At the r²SCAN+rVV10 level, C6H10O (P212121, no. 19) shows a distance to the next valence band of 0.00 eV.